Calculated properties

* In₄Se₃S (P6₃mc, No. 186), As at the S position (AsS), 1/6 substitution: rVV10 (remark: doubtful) net spin moment of the cell 0.117 μB, largest spin moment on one atom 0.030 μB